[rev-vdW-DF2] cyclic fragment cyclo[CH(SiH2)CHCHCHCH] on the Si-terminated IrSi(011) slab (cell axes b < a < c): shortest interfacial Si–Ir bond, adsorbate Si to surface Ir = 2.37 Å, shortest interfacial H–Ir bond, adsorbate H to surface Ir = 1.89 Å, shortest interfacial C–Si bond, adsorbate C to surface Si = 1.93 Å, shortest interfacial C–Ir bond, adsorbate C to surface Ir = 2.40 Å, longest Si–H bond in the adsorbed species = 1.66 Å, Si–C bond distance in the adsorbate = 1.92 Å
[r²SCAN+rVV10] bare AlN (10-10) substrate, C atom (in C5H7O2; bonded to O and 2 C, and to N of the surface) of reacted acetylacetone (enol) (split into C5H7O2 (on Al and N) and H (on N)), at a coverage of 1.08/nm² (remark: other products may be lower): r(C-O) = 1.41 Å, minimum C–C bond length = 1.52 Å, d_max(C–C) = 1.53 Å, d(C–N_surf) = 1.56 Å, vertical offset Δz from the highest non-H atom of the pre-adsorption surface = 1.6 Å
[PBE0-D3(BJ)] gaseous Ga(mmp), mmp: 1-methoxy-2-methyl-2-propoxo: dipole moment = 3.04 D, highest occupied molecular orbital (HOMO) energy = -6.34 eV, calculated HOMO-LUMO separation = 5.64 eV, E_ZPVE = 415.9 kJ/mol, standard entropy S° at 298 K = 419 J/(mol K), harmonic frequency of the mode with the highest IR intensity = 1007 1/cm
[r2SCAN] amorphous InGaZnO4, O atom (bonded to 1 In, 1 Ga and 2 Zn; 3.98 Å from the defect) at interstitial H (charge -1; as H on metal; nearest metals Zn at 1.7 Å, Zn at 1.7 Å, Ga at 2.2 Å, In at 2.8 Å and In at 3.0 Å) (remark: not checked against measurements; a learned potential made the glass; usually not the lowest form at this charge; without the cell's charged background, about 0.2 eV higher per unit of positive charge; with the core hole its sign may differ): initial-state contribution to the O 1s binding energy shift from the average over O atoms in the defect-free film = 0.12 eV, defect-induced initial-state shift in the O 1s binding energy of the same atom = -0.03 eV
[optB88-vdW//rev-vdW-DF2] the reaction cyclo[C(C(CH3)2)CHCHC(CH2)CHCH]* → cyclo[C(C(CH2)(CH3))CHCHC(CH2)CHCH]* + H* on Ru(0001) (remark: not checked against measurements): reaction energy for separately adsorbed reactants and products = -0.34 eV
[LAK on r²SCAN geometries] amorphous In-Zn oxide (In:Zn = 1:3), O atom (bonded to 1 In and 3 Zn at 1.97 to 2.16 Å) (the lower in coupling of 2 such), defect-free, quenched sample 3 (remark: such values missed their lab check; a learned potential made the glass): electric quadrupole coupling constant C_Q of the O-17 nucleus = -2.31 MHz
[PBE0-D3(BJ)] the gas-phase reaction Ni(dmap)2 + HF → NiF(dmap) + Hdmap, dmap: 1-dimethylamino-2-propoxo (remark: a ground state's spin is unsure): size of the imaginary frequency along the reaction coordinate at the transition state = 124 1/cm, TS F-H bond distance (cleaving bond) = 1.390 Å, TS Ni-O bond distance (cleaving bond) = 2.118 Å, O-H distance of the forming bond at the TS = 1.043 Å, Ni-F distance of the forming bond at the TS = 2.145 Å
[rev-vdW-DF2] solid Ti(C5Me5)2(OtBu), 4 formula units per primitive cell of the P21/c molecular crystal: density ρ = 1.177 g/cm3, lattice parameter (unique axis) = 10.822 Å